Computed values

Hf4 Os1 Ru1 Ti2 (No. 123) by DFT (LDA) (remark: doubtful: it includes the strain energy of another functional's geometry) → energy of mixing from Hf2TiRu and Hf2TiOs in the P4/mmm structure -1.509 meV/atom